First-principles data

HSE06 gives CoSbTe3 [Pnma, #62] a calculated Eg of 0.23 eV.
HSE06 gives Tl3AsS4 [Pnma] a calculated Eg of 2.18 eV. As measured, it has a band gap of 1.8 eV.
r²SCAN gives Ni3S2Se2V [Cmm2, #35] a calculated Eg of 0.00 eV.
HSE06 gives FeMgO14P4V [P1, #1] a calculated Eg of 2.87 eV.
r²SCAN predicts that Cr2Pt3Rh3 [Pmmm, #47] has a calculated Eg of 0.00 eV.
r2SCAN+rVV10 predicts that Fr2AgCmCl6 [Fm-3m, #225] has a calculated Eg of 3.14 eV.
HSE06 gives Nb2O12Y5 [C2/m, #12] a calculated Eg of 1.73 eV.
HSE06 predicts that Cs2Cu2S4Ti [P42/mcm, #132] has a calculated Eg of 2.54 eV.
r²SCAN predicts that B2Ru5TiV2 [P4/mbm, #127] has a calculated Eg of 0.00 eV.
r²SCAN gives Sr2Cu2TeSF2 [P4mm] a calculated Eg of 1.67 eV.
HSE06 predicts that Cl6Fr2Mo [Fm-3m, #225] has a calculated Eg of 1.53 eV.
HSE06 predicts that RbCeTa2O7 [P4/mmm] has a calculated Eg of 2.81 eV.
HSE06 gives Ba3Ag2Ge2 [C2/m] a calculated Eg of 0.00 eV.
HSE06 gives GaO6ScTe [P-31c, #163] a calculated Eg of 5.26 eV.
HSE06 gives Cl5FSnTl2 [I4mm, #107] a calculated Eg of 3.70 eV.
HSE06 gives BaF6Hf [R-3m, #166] a calculated Eg of 9.30 eV.